Calculated properties

Q: What does r²SCAN+rVV10 give for the band of the rock of CH3 bonded to C (mixed with the rock of CH2 bonded to C and N; N-C stretch of CH2 bonded to C and N; the highest in wavenumber of 7 such; one mode per cell) at the reacting site after the step O-H* + Hf(NEt2)4 → O-Hf(NEt2)3* + HNEt2 on α-cristobalite SiO2(101) slab bearing 4.9 single silanols (≡Si-OH) per square nanometer of surface (lateral cell size 1.6 nm²) (remark: the product may have lower forms)?
A: The assigned motion's contribution to the vibrational band is 37 %.

Task: estimate the r²SCAN+rVV10 result for the band of the wag of NH2 bonded to Hf and Si (mixed with the Si-N stretch of NH2 bonded to Hf and Si; the 2nd highest in wavenumber of 3 such; one mode per cell) at the reacting site after the step N-HfCl3* + N2H4 → N-HfCl2(NHNH2)* + HCl (earlier: HfCl4 binds at N-H and loses Cl as HCl) on β-Si3N4(0001) with surface densities of 6.0 nm⁻² for NH2 and 6.0 nm⁻² for NH (lateral cell size 1.5 nm²) (remark: the product may have lower forms).
Answer: assigned motion's contribution to the vibrational band 65 %